Computed values

At the r2SCAN shifted to the HSE06 gap level, TaTmEu2O6 (C2/m) (remark: 4f levels left out) shows a theoretical onset above band gap of 0.02 eV, an onset of direct absorption at 10 per μm of 2.54 eV, a direct absorption at 589 nm of 3.6 per μm and an efficiency of an ideal solar cell 0.5 μm thick by direct absorption of 22.9 %. At the r2SCAN+rVV10 level, NpPbLiBr6 (P-31c) shows an energy above hull of 56 meV/atom, a cohesive energy of 3.61 eV/atom, a density of 5.36 g/cm³ and a formation energy with spin-orbit coupling of -1.489 eV/atom.